First-principles data

PBEsol run on GeSi3 (P1), neutral Si vacancy (site 7 of 9), 24-atom cell, Si-rich finished: energy of formation = 2.41 eV
PET-OMAD-S (machine-learned potential) run on monoclinic IrPtSi2 (P2_1/m, No. 11), neutral native iridium interstitial (Ir_i), 32-atom cell, from the pure elements finished: energy of formation = 2.19 eV
MACE-MPA-0+D3(BJ) (machine-learned potential) run on tetragonal ordered Hf0.5Zr0.25Ti0.25O2 (I-42m, No. 121), neutral hafnium monovacancy (V_Hf), 24-atom cell, from the pure elements finished: energy of formation = 15.49 eV
r2SCAN run on Cd8S7Se (Cmmm), neutral Cd vacancy (site 4 of 4), 32-atom cell, from the pure elements finished: energy of formation = 3.19 eV
MACE-MPA-0 (machine-learned potential) run on GeBi2Se2Te2, neutral tellurium monovacancy (V_Te) (6-fold site) in a sheet, 28-atom cell, from the pure elements finished: energy of formation = 1.42 eV
PBEsol run on rhombohedral Ti8C5 (R-3m, No. 166), neutral titanium monovacancy (V_Ti) (3-fold site), 26-atom cell, Ti-rich finished: energy of formation = 4.89 eV
PBE run on cubic Zr3N4 (I-43d, No. 220), neutral zirconium monovacancy (V_Zr), 28-atom cell, N-rich (remark: doubtful: it includes the strain energy of another functional's geometry) finished: energy of formation = 7.87 eV
r2SCAN run on monoclinic Hg2ZnTe3 (C2, No. 5), neutral interstitial oxygen (O_i), 24-atom cell, from the pure elements finished: energy of formation = -0.99 eV
r2SCAN run on tetragonal KBa4Sb3O (I4/mcm, No. 140), neutral oxygen monovacancy (V_O), 36-atom cell, from the pure elements finished: energy of formation = 5.78 eV
PBE run on monoclinic ordered Ge0.5Sn0.5O2 (P2_1/c, No. 14), neutral interstitial lithium (Li_i), 36-atom cell, from the pure elements finished: energy of formation = -1.19 eV
PET-OMat-S (machine-learned potential) run on Mg2SnSiN4 (I-4), neutral Mg-on-Si antisite, 32-atom cell, from the pure elements finished: energy of formation = 5.55 eV
LDA run on orthorhombic ordered W0.75Mo0.25S2 (Pmm2, No. 25), neutral interstitial lithium (Li_i), 24-atom cell, from the pure elements (remark: doubtful: it includes the strain energy of another functional's geometry) finished: energy of formation = -0.45 eV